Simulation summary

[r2SCAN+rVV10] a free-standing (011) film of 8 cation layers cut from monoclinic (P21/c) ZrO2, with 1 × (O replaced by 2 Cl) on each face per 38 Å² cell (remark: not checked against measurements): γ_surf (mean of both faces, relative to the crystal and free HCl and H2O at 0 K) = 0.61 J/m2, E_form referenced to monoclinic P21/c bulk and free molecular HCl and H2O at 0 K = 179.5 meV per cation, oxygen-to-chlorine substitution energy of the bare film per O replaced by 2 Cl (reactant HCl, byproduct H2O, negative if favorable) = -2.829 eV, absolute difference in E_vac between the top and bottom surfaces = 0.00 eV, ΔIP vs. bare film (bulk VBM reference, mean of both surfaces) = 2.45 eV